| Compound | Symmetry | Case | Method | Remark | Result |
|---|---|---|---|---|---|
| ZrCu6Al | P4/mmm | - | r²SCAN | - | mass density 7.763 g/cc; mean nearest-neighbour distance 2.566 Å; lattice constant a 3.995 Å; unit-cell parameter c 6.694 Å; mean distance d_avg of the 12 nearest atoms from the Cu site 2.680 Å |
| Ba5As2OTe | P4/mmm | - | MACE-MPA-0 (machine-learned potential) | without LO-TO splitting | highest-frequency Γ mode without LO–TO splitting 243 1/cm |
| silver thioaluminate | Pna2_1 | +3% strain applied along the [001] axis | HSE | - | effective mass of electrons 0.24 mₑ |
| CaCdOS | P6_3mc | +1.5% strain applied along the [0001] axis | SCAN | - | mh* (harmonic average over directions) 0.557 mₑ |